Calculated properties

According to harmonic transition-state theory on optB88-vdW//rev-vdW-DF2, hydrogen atom transfer from adsorbed AlH(N(CH3)3) to the Mo(110) surface leaving adsorbed Al(N(CH3)3) (remark: the same calculation in rev-vdW-DF2 missed its lab check on barriers) has a log10 k_fwd (s⁻¹) at 200 °C of 12.7, a log10 k_fwd (s⁻¹) at 300 °C of 12.8, a log10 k_fwd (s⁻¹) at 400 °C of 12.8 and a log10 of the reverse rate coefficient in s⁻¹ per surface site at 300 °C, for unit coverages of the reacting species of 11.3. At the harmonic transition-state theory on r2SCAN+rVV10//rev-vdW-DF2 level, the surface reaction CH3C(CH2)O_ads → CH3C(CH)O_ads + H_ads on single-crystal Ru(0001) (remark: the same calculation in rev-vdW-DF2 missed its lab check on barriers) shows a log10 k_fwd (s⁻¹) at 200 °C of 11.2, a log10 k_fwd (s⁻¹) at 300 °C of 11.6, a log10 k_fwd (s⁻¹) at 400 °C of 11.9 and a log10 of the reverse rate coefficient in s⁻¹ per surface site at 300 °C, for unit coverages of the reacting species of 7.0.